Simulation summary

Compound & Space group & Case & Method & Remark & Relative resistivity change in a transverse magnetic field (orbital effect, averaged over three axes, B times mean free path of 100 T nm) [%] & Relative resistivity change in a transverse magnetic field (orbital effect, averaged over three axes, B times mean free path of 1000 T nm) [%] & Longitudinal orbital magnetoresistance Δρ/ρ at Bℓ = 100 T nm, averaged over three axes [%] & Longitudinal orbital magnetoresistance Δρ/ρ at Bℓ = 1000 T nm, averaged over three axes [%] \\
\hline
Pb$_3$Pd$_5$ & C2/c & DFT structure at the r2SCAN level, a axis longest and c shortest & LAK + Boltzmann transport with a constant mean free path & not checked against measurements & 6.4 & 130 & 3.7 & 50 \\